pristine Al(111), surface Al atom (bonded to 9 Al, and to C of the adsorbate; 0.1 Å above the adsorbate-free surface's top heavy atom) beside reacted Mo(CO)6 (split into C6MoO5 (on Al) and O (on Al)), coverage 0.91 per nm²; r²SCAN+rVV10 (remark: other products may be lower); shortest Al–Al bond length 2.72 Å; longest Al–Al bond length 2.99 Å; Al–C(ads) bond length 1.92 Å